- CaMgSn2S4 [R-3m]: r2SCAN+rVV10 formation energy from the elements -1.2 eV atom⁻¹
- half-Heusler TaFeSb, elements: metals: r²SCAN lowest E_f (antisite pair) 3.10 eV
- Ba2Pd6Si [R-3m], (10-11) surface: r²SCAN E_surf 0.8 J m⁻²
- Sn2GeS6 [P-31m]: HSE06 theoretical band gap 2.0 eV
- BiAl2O3F3 [Pnma]: HSE06 theoretical band gap 4.0 eV
- BaAu2O4 [Cmmm]: r²SCAN formation energy from the elements -1.1 eV atom⁻¹
- K8Sc9Zr18O18N18 [Cm]: r²SCAN shear modulus G 92 GPa, Young's modulus 229 GPa
- ordered inverse spinel dimagnesium titanate: r²SCAN total magnetic moment per atom 0.0 μ_B/atom
- Rb2MgCdF6 [P4/mmm]: r²SCAN K0 71 GPa
- (NH4)2ThW6(S2)6(S6)S2Br8Cl6 [P-1]: HSE06+D3 mean atomic volume 21 Å³ per atom
- TiNbGe4 [F222]: r2SCAN+rVV10 shear modulus G 99 GPa, Young's modulus 241 GPa
- K2PbSnIBrCl4 [P-1], S on Cl's site: r2SCAN+rVV10, against HSE06's band edges EA − EV of the dopant 0.55 eV, trap depth of the deepest defect level, relative to the nearest band edge 0.55 eV